According to RPBE, a (010)-oriented CaNiZn2 surface [Cmcm, orthorhombic] has an adsorption energy of whole N2 in RPBE of -0.18 eV.
According to RPBE, a (100)-oriented LaMgCo4 surface [F-43m, cubic] has an adsorption energy of whole N2 in RPBE of -0.80 eV.
According to RPBE, a (211)-oriented Sc4Ni5Si surface [P4/m, tetragonal] has an adsorption energy of whole N2 in RPBE of -1.42 eV.
According to RPBE, a (001)-oriented Th4Fe4AlSi3 surface [P4mm, tetragonal] has an adsorption energy of whole N2 in RPBE of -0.75 eV.
At the RPBE level, a (001)-oriented Th2Co2In surface [Immm, orthorhombic] shows an adsorption energy of whole N2 in RPBE of -0.82 eV.
At the RPBE level, a (011)-oriented Mo2P surface [P2_1/m, monoclinic] shows an adsorption energy of whole N2 in RPBE of -0.75 eV.
At the RPBE level, a (11-20)-oriented Li3Sr2Bi surface [R-3m, rhombohedral] shows an adsorption energy of whole N2 in RPBE of -1.29 eV.
At the RPBE level, a (10-11)-oriented Eu2Co17 surface [R-3m, rhombohedral] shows an adsorption energy of whole N2 in RPBE of -0.60 eV.
According to RPBE, a (110)-oriented Mo3P surface [I-42m, tetragonal] has an adsorption energy of whole N2 in RPBE of -0.51 eV.
According to RPBE, a (010)-oriented Co3Si surface [Cmmm, orthorhombic] has an adsorption energy of whole N2 in RPBE of -0.24 eV.
At the RPBE level, a (010)-oriented Tc3Co surface [Pmm2, orthorhombic] shows an adsorption energy of whole N2 in RPBE of -0.36 eV.
At the RPBE level, the (001) surface of V2OsB2 [Pmmn] shows an adsorption energy of whole N2 in RPBE of -0.86 eV.